Formula	Symmetry	Method	Result
BiGeTe3	P-31m	r²SCAN+rVV10	electron mass (in the ab plane) 0.22 m_e; electron mass (along c) 0.17 m_e
Li2TiN2	P-3m1	r2SCAN	electron mass (in the ab plane) 0.67 m_e; electron mass (along c) 2.4 m_e
CuLaO5SrTl	P4mm	r2SCAN	electron mass (in the ab plane) 0.98 m_e; electron mass (along c) 25 m_e
Pb2PtPuO6	C2/m	r2SCAN	electron mass (at 3° from a) 5.6 m_e; electron mass (at 3° from the normal to the ab plane) 13 m_e; electron mass (along b) 19 m_e
BaO9Rb4Si3	Ama2	r2SCAN	electron mass (along b) 0.45 m_e; electron mass (along a) 0.45 m_e; electron mass (along c) 0.46 m_e
Cu2TeSeS2	Cmc21	r2SCAN	electron mass (along a) 0.33 m_e; electron mass (along c) 3.2 m_e; electron mass (along b) 3.9 m_e
Ag2Cl8RbTe	P-1	r²SCAN+rVV10	electron mass (at 12° from [1−1−1]) 1.4 m_e; electron mass (at 20° from [01−1]) 8.2 m_e
B4MoTb	Pbam	r2SCAN	electron mass (along c) 0.43 m_e; electron mass (along a) 0.44 m_e; electron mass (along b) 0.93 m_e
CaMn3O12Sr3Ti	Pma2	r²SCAN+U	electron mass (along a) 0.27 m_e; electron mass (along b) 0.42 m_e; electron mass (along c) 1.7 m_e
NaO4	P4/mbm	r2SCAN	electron mass (in the ab plane) 6.4 m_e
Br8Hg2Ir	C2/m	r²SCAN+rVV10	electron mass (at 14° from the normal to the bc plane) 3.9 m_e; electron mass (along b) 12 m_e; electron mass (at 14° from c) 41 m_e
C26H34N4O10	P-1	r²SCAN+rVV10	electron mass (at 4° from c) 10 m_e; electron mass (at 5° from the normal to the bc plane) 16 m_e
Cr3Cl5F	Cmmm	r²SCAN+U+rVV10	electron mass (along c) 1.6 m_e
C13H13NO5	Pc	r²SCAN+rVV10	electron mass (at 2° from c) 5.0 m_e; electron mass (along b) 8.2 m_e; electron mass (at 2° from the normal to the bc plane) 33 m_e
NH4(HF)3F	R3c	r²SCAN+rVV10	electron mass (in the ab plane) 0.58 m_e; electron mass (along c) 0.60 m_e
Rb4Fe2O5	C2/c	r²SCAN+U	electron mass (along [101]) 0.69 m_e; electron mass (at 2° from [10−1]) 0.78 m_e; electron mass (along b) 1.0 m_e